crystal; system; method; remark; Voronoi spin population of the atom [electrons]
ferroelectric orthorhombic hafnia; substitutional Al impurity at the Hf site paired with a substitutional F impurity at the O site (Al_Hf–F_O), charge -1, spin 1/2, on the O site with 3 Hf at a mean 2.10 Å, about C1 symmetry, nucleus: Hf with 6 O at 2.05 to 2.38 Å and 1 F at 2.47 Å, with the most spin; DD-PBE0 on HSE06 geometries; "this charge is never the stable one; the electron may be partly the host's own"; 0.264